{"formula": "tetragonal RuO₂", "sg": "I4₁/amd", "xc": "PBEsol", "electronic DOS in a window of about ±0.2 eV centered on the Fermi energy [states/eV per atom]": 0.673, "total energy with respect to the rutile-type structure [meV/atom]": 210.3}